DFT results

Compound & Symmetry & Method & V$_{zz}$ at the Cs nucleus [×10²¹ V/m²] & Quadrupole asymmetry parameter for cesium & Cs quadrupolar coupling constant C$_Q$ (absolute value) [MHz] & Cs NQR frequency ν$_{NQR}$ (highest line) [MHz] & V$_{zz}$ at the Tl nucleus [×10²¹ V/m²] & Quadrupole asymmetry parameter for thallium \\
\hline
CsTlMoCl6 & P312 & r2SCAN+U+rVV10 & 0.23 & 0.00 & 0.019 & 0.004 & 8.37 & 0.00 \\